formula & system & method & remark & electron-impact ionization rate coefficient (Maxwellian electrons, kT = 2 eV) [m³/s] & electron-impact ionization rate coefficient (Maxwellian electrons, kT = 3 eV) [m³/s] & electron-impact ionization rate coefficient (Maxwellian electrons, kT = 5 eV) [m³/s] & electron-impact ionization rate coefficient (Maxwellian electrons, kT = 10 eV) [m³/s] \\
\hline
gaseous La(NH2)2 & name: diamidolanthanum & binary-encounter-Bethe (BEB) theory on Hartree-Fock orbitals with an ωB97M-V threshold & not checked against measurements; Hartree-Fock's electronic state may differ from DFT's & 5.2e-15 & 1.6e-14 & 4.7e-14 & 1.4e-13 \\
gaseous VO2F & name: fluorodioxovanadium & binary-encounter-Bethe (BEB) theory on Hartree-Fock orbitals with an ωB97M-V threshold & not checked against measurements; its ionization threshold is unsure; Hartree-Fock's electronic state may differ from DFT's & 3.6e-17 & 4.5e-16 & 4.3e-15 & 3e-14 \\
gaseous GaMe2(NSi2H6) & name: (disilylamido)dimethylgallium & binary-encounter-Bethe (BEB) theory on Hartree-Fock orbitals with an ωB97M-V threshold & not checked against measurements & 3.9e-16 & 3.4e-15 & 2.4e-14 & 1.3e-13 \\
gaseous SrBr2 & name: strontium dibromide & binary-encounter-Bethe (BEB) theory on Hartree-Fock orbitals with an ωB97M-V threshold & not checked against measurements & 7.5e-16 & 5.4e-15 & 2.9e-14 & 1.2e-13 \\